Simulation summary

## FrCaI3 (space group P63/mmc)
r2SCAN+rVV10 results
ρ: 4.72 g/cm3
ΔE vs. competing phases: 9 meV/atom